formula  space group  case  method  substitution energy E_sub [eV]
orthorhombic intermetallic Y₂Au₃Ga₄Al  C222  Li incorporated on the Ga sublattice (Li(Ga)) (site 3 of 3), 1/12 substitution  HSE06 hybrid DFT  0.8
monoclinic Al₂S₂ClBr  Cm  Te incorporated on the S sublattice (Te(S)) (site 2 of 2), 1/12 substitution  r2SCAN+rVV10  1.5